| Formula | Symmetry | System | Functional | Remark | Result |
|---|---|---|---|---|---|
| ZnO (zinc(II) oxide) | - | - | HSE06 with spin-orbit coupling where it matters, at 300 K | - | conduction-band DOS effective mass from HSE06 0.25 m₀ |
| TlNbI<sub>3</sub>Br<sub>2</sub>Cl | No. 1 | (100) slab | r²SCAN+rVV10 | perhaps lowered by a distortion | γ<sub>surf</sub> 0.17 J/m² |